Computed values

We ran hybrid DFT (HSE06) on Mo substituting for Mg in bridgmanite (MgSiO3) [Pnma] (1 in 8) and found that its cell length a is 4.968 Å, its lattice parameter b is 6.984 Å, its lattice parameter c is 4.847 Å, its ⟨d⟩ from the doped site to its 8 NNs is 2.250 Å and its relative change in mean atomic volume is 4.027 %.
When orthorhombic Ga5In3P7As [Pmm2] is calculated with DFT (r2SCAN), the cell length a is 3.980 Å, the lattice parameter b is 3.986 Å and the lattice parameter c is 22.72 Å.